Simulation summary

CsCaCO3F (space group P-62m), absolute temperature 300 K | r2SCAN | frequency below which heat is carried (50%): 54 cm-1